First-principles data

DFT-r2SCAN run on LaPtZn2Ge (Imm2) finished: density of states at the Fermi energy including spin-orbit interaction = 0.47 per eV per atom